Ga₂Al₄O₉ in P3̄c1, no. 165 / r2SCAN meta-GGA / calculated least direct gap 5.62 eV
Ti₂Ru₄AlSi in P4/mmm, no. 123 / r2SCAN meta-GGA / density 8.50 g/cm³ / energy above competing phases -9 meV/atom / cohesive energy 6.26 eV/atom / states at Fermi level 0.57 per eV per atom
Fe₅Pt₄Au in P4/nmm, no. 129 / r2SCAN meta-GGA (remark: the magnetic order is undecided) / magnetic moment 0.00 μB/atom
Ba₇HgTe₇ in P4/nmm, no. 129 / r2SCAN meta-GGA / magnetic moment 0.00 μB/atom
Sc₈C₂N₃ in C2/m, no. 12, He interstitial / r2SCAN meta-GGA (remark: in a cell of 13 atoms) / binding energy of one added He atom -1.79 eV / volume that one added He atom takes up 4.6 Å³
CsRb3Ba4Zr4Nb4O24 in P-43m / r2SCAN meta-GGA / density 6.04 g/cm³ / energy above competing phases 26 meV/atom / cohesive energy 6.34 eV/atom
Pt₃Ag in R3̄m, no. 166, (0001)-oriented surface / the study of adsorption in the RPA (on RPBE's orbitals and structures) / energy of CO on one atom less that at its best other site, in the RPA -0.05 eV
MgNiIn₄Al₄F₃₀ in P1̄, no. 2 / HSE06 hybrid DFT / calculated band gap 3.86 eV
V₃Co₂B₄ in Immm, no. 71, (101)-oriented surface / r2SCAN meta-GGA / surface energy 3.03 J/m2
As15Te2S16Br15 in P1, (102) surface / r2SCAN+rVV10 / surface energy 0.15 J/m2
Sr₂₃SnSi₈O₄₀ in P4, no. 75 / HSE06 hybrid DFT / calculated band gap 4.98 eV
Ag₃Fe₃Ga₂Se₈ in P4̄, no. 81 / r2SCAN meta-GGA / bulk modulus 59 GPa
NiAs-type CuSn / r2SCAN meta-GGA / magnetic moment 0.00 μB/atom
RbLi₂Sc₃O₆ in P3̄m1, no. 164, (0001)-oriented surface / band alignment in G0W0 (on r2SCAN's bands) / ionisation energy by G0W0 at the most stable face 2.39 eV / electron affinity by G0W0 -3.57 eV
LaAsO4 in I41/amd, (310) surface / r2SCAN meta-GGA / surface energy 0.74 J/m2
PtSe₄ in P2₁/c, no. 14 / rev-vdW-DF2 / formation energy -0.17 eV/atom
TiRe2FeAl2 in C2/m, (310) surface / r2SCAN meta-GGA / surface energy 2.16 J/m2
Ti₆Sn₃C₄ in P6̄m2, no. 187 / r2SCAN meta-GGA / shear modulus 102 GPa / Young's modulus 249 GPa
Cs2BiF7 in Fmm2 / r2SCAN+rVV10 / formation energy -2.55 eV/atom
NaSi3BO8 in P21 / r2SCAN+rVV10 / bulk modulus 63 GPa [experiment: NaSi3BO8 (reedmergnerite, P-1): bulk modulus = 69 GPa (single crystal, high-pressure X-ray diffraction)]
L12 NbRu₃ in Pm3̄m, no. 221, (211)-oriented surface / r2SCAN meta-GGA / surface energy 2.81 J/m2
Tb₁₉As₇Se₁₈ in P1, no. 1, elements: metals / r2SCAN+rVV10 (remark: another defect is cheaper) / energy of the cheapest swap of two unlike atoms 5.02 eV
PdAs₃ in Im3̄, no. 204 / DFT (PBEsol) / shear modulus 38 GPa / Young's modulus 101 GPa
HfTiNb₂C₄ in I4̄m2, no. 119 / r2SCAN meta-GGA / shear modulus 212 GPa / Young's modulus 508 GPa